Q: What does DFT (PBE) give for Ga5 P1 Sb4 (R3m)?
A: The V/N is 28.1 Å3/atom.

Q: What does r2SCAN meta-GGA give for an atomically thin sheet of O1 Sb2 Se2?
A: The WF is 4.46 eV.

Q: What does r2SCAN+D3(BJ) give for LiBaBi (P-62m)?
A: The hole effective mass (harmonic mean over directions) is 0.205 m_e.

Q: What does DFT (PBE) give for Ge2 Hf1 Ni2 Pd1 (P4mm) (under +2.4% shear between [100] and [001])?
A: The computed bandgap energy is 0.00 eV.

Q: What does optB88-vdW give for Mo1 S8 V1 W2 (Pmm2)?
A: The density of states N(E) averaged over approximately EF ± 0.4 eV is 0.238 states/eV per atom.

Q: What does DFT (PBEsol) give for Cu2 Ta1 Ti1 (Pmmm) (cell parameters taken from TiTaAl2)?
A: The ⟨dNN⟩ is 2.786 Å and the average nearest-neighbor distance at the 12-coordinate Cu site is 2.831 Å.

Task: estimate the DFT (PBEsol) result for Ga4 Pb1 Si1 (R3m) (uniaxially strained by +1% along [0001]).
Answer: density of states N(E) averaged over approximately EF ± 0.2 eV 0.427 states/eV per atom, energy relative to the unstrained structure 0.080 meV/atom and uniaxial stress (+ tensile, − compressive) 0.312 GPa

Task: estimate the SevenNet-l3i5 (machine-learned potential) result for KTaO3 (Pm-3m) (+2% biaxial strain in the (001) plane).
Answer: wavenumber of the lowest-lying optical phonon at the Brillouin zone centre (negative if imaginary) -210.9 1/cm

Q: What does SevenNet-l3i5 (machine-learned potential) give for Cd1 Hg3 S6 Zn2 (P3m1)?
A: The ΔHf is -0.41 eV per atom.

Q: What does rev-vdW-DF2 give for PtPdTeSe3 (Pc) (+1% biaxial strain in the (001) plane)?
A: The V/N is 23.1 Å3/atom.

Task: estimate the PBE+D3(BJ) result for AgBiO2 (P4mm) (on the lattice of AuBiO2).
Answer: ⟨dNN⟩ 2.287 Å and average nearest-neighbor distance at the 4-coordinate Ag site 2.339 Å

Q: What does PET-OMAD-S (machine-learned potential) give for ScTaCl8 (P2) (remark: doubtful: it includes the strain energy of another functional's geometry)?
A: The ΔHf is -1.64 eV per atom.

Task: estimate the PET-OMAD-S (machine-learned potential) result for Pb1 S3 Zr1 (R3m) (remark: doubtful: it includes the strain energy of another functional's geometry).
Answer: ΔHf -1.07 eV per atom

Task: estimate the HSE06 hybrid DFT result for Ag1 Ca1 P1 (P-62m).
Answer: computed bandgap energy 0.22 eV

Task: estimate the DFT-LDA result for Mg2 O2 P1 Y1 (I4/mmm) (remark: doubtful: it includes the strain energy of another functional's geometry).
Answer: ΔHf -2.29 eV per atom

Q: What does PET-OMAD-S (machine-learned potential) give for Au1 Si3 Sr1 (I4mm) (remark: without LO-TO splitting)?
A: The highest-frequency Γ mode without LO–TO splitting is 371 1/cm.